{"compound": "CH4 on GaAs(100)(2×2) terminated by As dimers carrying one H per dimer", "system": "coverage 0.78 × 10¹⁴ cm⁻², molecular state", "method": "r²SCAN+rVV10", "minimum nonbonded H(ads)···Ga(surf) distance [Å]": 3.20, "largest-magnitude change in C-H bond length on adsorption (signed) [Å]": 0.003}